Q: What does PET-MAD-S 1.6 (machine-learned potential) give for Hg2MgSTe2 (space group I-4m2, no. 119)?
A: The incompressibility is 41 GPa.

Task: estimate the MACE-MPA-0 (machine-learned potential) result for VMoMnGe (space group F-43m, no. 216) (remark: not the ground state).
Answer: incompressibility 155 GPa

Q: What does r2SCAN give for AgCdPS4 (space group I-4)?
A: The incompressibility is 35 GPa.

Q: What does PBEsol give for MnZn3Pt12 (space group Im-3m)?
A: The incompressibility is 247 GPa.